Q: What does r2SCAN+rVV10 give for Cu_2 adsorbed on F-covered α-cristobalite SiO2(101) (4.9 F/nm²) (most stable three-dimensional or standing geometry)?
A: The shortest Cu-Cu bond length in the cluster is 2.18 Å, the nearest-neighbor distance to a surface O atom is 2.09 Å, the cluster charge by Bader (QTAIM) partitioning is 0.07 e, the Hirshfeld net spin population N↑ − N↓ of the cluster is 0.0 μB and the E_adh (vs. isolated cluster at its as-adsorbed geometry, positive if bound) is 0.66 eV.

Task: estimate the r2SCAN+rVV10 result for cluster of 5 Cu atoms on Si(110) terminated by a single H on each top Si atom (most stable three-dimensional or standing geometry).
Answer: shortest Cu-Cu bond length in the cluster 2.29 Å, nearest-neighbor distance to a surface H atom 1.63 Å, Hirshfeld net spin population N↑ − N↓ of the cluster 0.5 μB and E_adh (vs. isolated cluster at its as-adsorbed geometry, positive if bound) 2.79 eV